Task: estimate the r2SCAN meta-GGA result for monoclinic Y<sub>3</sub>Sc<sub>2</sub>InN<sub>6</sub> in C2/m, no. 12 ([010] axis strained uniaxially by +3.6%) (remark: without LO-TO splitting).
Answer: highest Γ-point phonon frequency 615 cm^-1

Task: estimate the optB88-vdW result for GaAsSSe3 in P1.
Answer: electron effective mass 0.60 m0

Task: estimate the MACE-MPA-0 (machine-learned potential) result for ScZnGaSi in Pmmm.
Answer: softest optical mode frequency at q = 0 (negative if unstable) 103.6 cm^-1

Task: estimate the MACE-MPA-0 (machine-learned potential) result for trigonal SrLaZn<sub>2</sub>Si<sub>2</sub> in P-3m1, no. 164.
Answer: enthalpy of formation -0.5 eV/atom

Q: What does r2SCAN meta-GGA give for trigonal Pd<sub>2</sub>In<sub>3</sub> in P-3m1, no. 164 ([11-20] axis strained uniaxially by -1%)?
A: The mass density is 9.298 g/cm^3, the ⟨d<sub>NN</sub>⟩ is 2.750 Å, the minimum first-shell distance around In is 2.744 Å, the distance from indium to the furthest atom in its first coordination sphere is 3.311 Å and the strain averaged over the two transverse directions is 0.339 %.

Task: estimate the DFT (PBEsol) result for ZnNbF6 in P312 (at 5 GPa).
Answer: atomic volume 12 Å³/atom

Q: What does HSE06+D3(BJ) give for rhombohedral ordered Sc<sub>2</sub>S<sub>0.5</sub>Se<sub>1.5</sub>Te in R3m, no. 160?
A: The theoretical min. direct gap is 1.906 eV and the orientationally averaged effective hole mass (harmonic average) is 0.432 m0.

Q: What does HSE06 hybrid DFT give for Ga4P3As in P3m1?
A: The theoretical min. direct gap is 1.821 eV.

Q: What does r2SCAN meta-GGA give for MoPt2-type WPt<sub>2</sub> ([100] axis strained uniaxially by -2.25%)?
A: The distance from tungsten to the furthest atom in its first coordination sphere is 2.799 Å and the strain averaged over the two transverse directions is 0.609 %.

Task: estimate the SCAN+rVV10 result for hexagonal ScZn<sub>2</sub> in P-62m, no. 189 (remark: doubtful: the cell isn't fully relaxed).
Answer: mean density of states in a window of roughly ±0.2 eV centred on E<sub>F</sub> 0.419 states/eV per atom

Task: estimate the r2SCAN meta-GGA result for orthorhombic KYLuF<sub>7</sub> in Amm2, no. 38.
Answer: atomic volume 16 Å³/atom

Task: estimate the DFT (PBEsol) result for orthorhombic ordered Cd<sub>0.25</sub>Zn<sub>0.75</sub>Se<sub>0.25</sub>Te<sub>0.75</sub> in Amm2, no. 38 ((010)-plane biaxial strain: +0.5%) (remark: doubtful).
Answer: static relative permittivity 12

Q: What does DFT (PBEsol) give for cubic CaTiF<sub>6</sub> in Fm-3m, no. 225?
A: The softest optical mode frequency at q = 0 (negative if unstable) is 14.43 cm^-1.

Q: What does LDA+SOC give for tetragonal BaAg<sub>2</sub>Pb<sub>2</sub> in I4/mmm, no. 139?
A: The mean density of states in a window of roughly ±0.2 eV centred on E<sub>F</sub> is 0.388 states/eV per atom.

Task: estimate the AM05 result for RhNiCu in P4mm (remark: doubtful: it includes the strain energy of another functional's geometry).
Answer: enthalpy of formation 0.1 eV/atom

Q: What does DFT (PBEsol) give for rhombohedral Pb<sub>2</sub>LaTaO<sub>6</sub> in R-3, no. 148?
A: The second-order elastic constant C<sub>33</sub> is 138.5 GPa, the second-order elastic constant C<sub>44</sub> is 48.43 GPa, the polycrystalline Poisson's ratio ν (Hill average) is 0.327, the isotropic aggregate V<sub>P</sub> is 4.185 km/s, the transverse wave speed c<sub>T</sub> in a polycrystalline solid is 2.120 km/s and the Θ<sub>D</sub> (elastic) is 285.0 K.

Task: estimate the HSE06 hybrid DFT result for orthorhombic Ta<sub>3</sub>AlC in Cmcm, no. 63 (lattice parameters set to Ta<sub>3</sub>GaC values).
Answer: theoretical band gap 0.0 eV

Task: estimate the r2SCAN meta-GGA result for tetragonal LaGaAsF in P4/nmm, no. 129.
Answer: mean density of states in a window of roughly ±0.2 eV centred on E<sub>F</sub> 0.427 states/eV per atom

Task: estimate the HSE06 hybrid DFT result for BaCdCu in P-6m2.
Answer: softest optical mode frequency at q = 0 (negative if unstable) 80.68 cm^-1

Task: estimate the PET-OMAD-S (machine-learned potential) result for monoclinic CsLiTeBr<sub>4</sub>Cl<sub>2</sub> in C2, no. 5.
Answer: Voigt–Reuss–Hill shear modulus 3.98 GPa, Young's modulus (Voigt–Reuss–Hill average) 10.71 GPa, maximum zone-centre phonon frequency ω<sub>max</sub> of the modelled cell 278.0 cm^-1, alloy formation enthalpy from the P312 parent compounds CsLiTeCl<sub>6</sub> and CsLiTeBr<sub>6</sub> -1.122 meV atom⁻¹, polycrystalline Poisson's ratio ν (Hill average) 0.346 and isotropic aggregate V<sub>P</sub> 2.229 km/s

Task: estimate the DFT (PBEsol) result for orthorhombic Sr<sub>3</sub>Sn<sub>2</sub>O<sub>7</sub> in Cmmm, no. 65 (lattice parameters set to Ba<sub>3</sub>Sn<sub>2</sub>O<sub>7</sub> values).
Answer: softest optical mode frequency at q = 0 (negative if unstable) -59.82 cm^-1, mean high-frequency relative permittivity 4.101 and static refractive index n(0) averaged over directions 2.025

Task: estimate the r2SCAN meta-GGA result for monoclinic Cd<sub>2</sub>HgSe<sub>3</sub> in Cc, no. 9 ((001)-plane biaxial strain: +1.5%).
Answer: distance from mercury to the furthest atom in its first coordination sphere 2.698 Å and strain perpendicular to the (001) plane -1.348 %

Q: What does rVV10 give for trigonal VHfS<sub>3</sub>Se in P3m1, no. 156?
A: The atomic volume is 21 Å³/atom.

Experimentally, CaO (phase not stated) has a smallest direct gap of 6.93 eV (85 K, from exciton states).
Task: estimate the TASK result for hexagonal CaO in P6<sub>3</sub>/mmc, no. 194.
Answer: theoretical min. direct gap 5.095 eV

Q: What does DFT (PBEsol) give for hexagonal FeIn<sub>2</sub>Si in P6<sub>3</sub>/mmc, no. 194?
A: The enthalpy of formation is 0.1 eV/atom.

Q: What does DFT (PBEsol) give for orthorhombic NbNi<sub>2</sub> in Immm, no. 71 ((001)-plane biaxial strain: +1.2%)?
A: The mean density of states in a window of roughly ±0.2 eV centred on E<sub>F</sub> is 0.729 states/eV per atom, the average v<sub>F</sub> is 3.833 10⁵ m/s, the strain energy E<sub>s</sub> is 4.035 meV atom⁻¹ and the average in-plane normal stress (+ tensile, − compressive) is 4.243 GPa.

Task: estimate the PET-OMAD-S (machine-learned potential) result for monoclinic ordered YAgSe<sub>1.5</sub>S<sub>0.5</sub> in Cm, no. 8.
Answer: transverse wave speed c<sub>T</sub> in a polycrystalline solid 1.827 km/s and Θ<sub>D</sub> (elastic) 210.8 K

Q: What does DFT (PBEsol) give for monoclinic ordered Zn<sub>0.5</sub>Cd<sub>0.5</sub>P<sub>2</sub> in Pc, no. 7 ([010]–[001] shear strain: +4.5%)?
A: The theoretical band gap is 1.2 eV.

Q: What does TM give for orthorhombic CoRhFeGa in Pmmm, no. 47?
A: The net spin moment is 1.2 μB/atom.

Q: What does DFT (PBEsol) give for orthorhombic ordered BaSe<sub>0.8</sub>Te<sub>0.2</sub> in Immm, no. 71 (lattice parameters set to Pb<sub>5</sub>Se<sub>4</sub>Te values)?
A: The ⟨d<sub>NN</sub>⟩ is 3.056 Å and the average of the 6 shortest interatomic distances from the Ba site is 3.088 Å.

Q: What does HSE06 hybrid DFT give for tetragonal ordered MgSn<sub>0.5</sub>Si<sub>0.5</sub>As<sub>2</sub> in I-4, no. 82 (lattice parameters set to Cd<sub>2</sub>SnSiAs<sub>4</sub> values)?
A: The theoretical min. direct gap is 1.711 eV.

Q: What does PET-OMAD-S (machine-learned potential) give for hcp Ru ([11-20] axis strained uniaxially by -3%)?
A: The softest optical mode frequency at q = 0 (negative if unstable) is 189.7 cm^-1.